Computed values

PbHfNSb (space group P3m1) by PET-OMat-S (machine-learned potential) (remark: without LO-TO splitting) -> highest phonon wavenumber at q = 0 (without LO–TO splitting) 602 cm⁻¹